First-principles data

## ZrTe2I2, two-dimensional structure, using the ThTe2I2 cell parameters
PET-OMat-S (machine-learned potential) results
minimum optical phonon frequency ω_min at the Γ point (imaginary modes negative): 28.46 1/cm

## BaPbZr2O6 (Cm)
MACE-MPA-0+D3(BJ) (machine-learned potential) results
remark: doubtful
minimum optical phonon frequency ω_min at the Γ point (imaginary modes negative): -38.25 1/cm

## TiCoZn2 (P4/mmm)
SevenNet-0 (machine-learned potential) results
minimum optical phonon frequency ω_min at the Γ point (imaginary modes negative): 162.7 1/cm

## HgZnSeTe (P3m1), biaxially strained by -1.5% in the (11-20) plane
rev-vdW-DF2 results
minimum optical phonon frequency ω_min at the Γ point (imaginary modes negative): 32.15 1/cm

## InBNP (P3m1)
rev-vdW-DF2 results
minimum optical phonon frequency ω_min at the Γ point (imaginary modes negative): -63.04 1/cm

## trigonal rubidium hexafluorogermanate
GGA-PBE results
minimum optical phonon frequency ω_min at the Γ point (imaginary modes negative): 54.24 1/cm
mean electronic dielectric constant ε∞: 2.070
n_avg (long-wavelength limit, mean over directions): 1.439
linear birefringence (e-ray index minus o-ray index): -0.018
experiment: Rb2GeF6 (phase not stated): refractive index = 1.3961 (at 589 nm, middle principal value)

## spinel CdCr2S4 (Fd-3m), -0.5% biaxial strain in the (001) plane
r²SCAN results
minimum optical phonon frequency ω_min at the Γ point (imaginary modes negative): 96.00 1/cm

## LaScMn2O6 (P-3m1)
MACE-MPA-0 (machine-learned potential) results
minimum optical phonon frequency ω_min at the Γ point (imaginary modes negative): 21.37 1/cm

## copper(I) bromide-V, 2 GPa
GFN1-xTB (tight binding) results
minimum optical phonon frequency ω_min at the Γ point (imaginary modes negative): 26.48 1/cm

## niobium arsenide (I41md), +3% strain applied along the [100] axis
r²SCAN results
minimum optical phonon frequency ω_min at the Γ point (imaginary modes negative): 144.1 1/cm

## ScY2AlO6 (R3)
SevenNet-l3i5 (machine-learned potential) results
minimum optical phonon frequency ω_min at the Γ point (imaginary modes negative): 150.8 1/cm

## ordered Al0.5In0.5 (P4/mmm), +4.5% strain applied along the [001] axis
LDA results
minimum optical phonon frequency ω_min at the Γ point (imaginary modes negative): 84.96 1/cm

## ordered W0.5Mo0.5Se2 (P-6m2)
PET-OMAD-S+D3(BJ) (machine-learned potential) results
minimum optical phonon frequency ω_min at the Γ point (imaginary modes negative): 31.77 1/cm

## hcp Re (P63/mmc)
GGA-PBE results
minimum optical phonon frequency ω_min at the Γ point (imaginary modes negative): 83.65 1/cm

## AuCuCl2 (P3m1)
PET-OMat-S (machine-learned potential) results
minimum optical phonon frequency ω_min at the Γ point (imaginary modes negative): -62.85 1/cm

## InGa2As3 (P3m1), biaxially strained by +0.8% in the (10-10) plane
PET-MAD-S 1.6+D3(BJ) (machine-learned potential) results
minimum optical phonon frequency ω_min at the Γ point (imaginary modes negative): 46.22 1/cm

## ZrPtS4, sheet, +2% uniaxial strain in its plane, at right angles to a shortest lattice vector
GFN1-xTB (tight binding) results
minimum optical phonon frequency ω_min at the Γ point (imaginary modes negative): 30.67 1/cm

## MnFeNi (P3m1)
MEAM (force field) results
minimum optical phonon frequency ω_min at the Γ point (imaginary modes negative): 94.53 1/cm

## Mn2FeNi5 (Pmmm)
PET-OMat-S (machine-learned potential) results
minimum optical phonon frequency ω_min at the Γ point (imaginary modes negative): 145.3 1/cm

## lanthanum scandate (P63/mmc), +3% strain applied along the [0001] axis
GGA-PBEsol results
minimum optical phonon frequency ω_min at the Γ point (imaginary modes negative): 74.34 1/cm
mean electronic dielectric constant ε∞: 4.477

## W3Re (Immm)
EAM (force field) results
minimum optical phonon frequency ω_min at the Γ point (imaginary modes negative): 116.9 1/cm

## GaVO4 (Cmmm)
SevenNet-l3i5 (machine-learned potential) results
minimum optical phonon frequency ω_min at the Γ point (imaginary modes negative): -194.3 1/cm

## SiC (Fmmm)
GGA-PBEsol results
minimum optical phonon frequency ω_min at the Γ point (imaginary modes negative): 223.8 1/cm

## Mn2CoAuSb2 (R3m)
PET-OMat-S (machine-learned potential) results
minimum optical phonon frequency ω_min at the Γ point (imaginary modes negative): 67.11 1/cm